First-principles data

compound & system & method & remark & ¹⁷O quadrupolar coupling constant C_Q [MHz] \\
\hline
a-InGaZnO$_4$ at a low density of 5.53 g/cm³ & O atom (bonded to 1 In, 1 Ga and 1 Zn; to 2 In, 1 Ga and 1 Zn without the defect; 2.95 Å from the defect) at an O vacancy (charge +2; the missing O was bonded to 1 In and 2 Ga; nearest metals In at 2.3 Å, Ga at 2.5 Å, Zn at 2.9 Å, Ga at 3.1 Å and Ga at 3.5 Å) & LAK on r²SCAN geometries & such values missed their lab check; a learned potential made the glass & 3.62 \\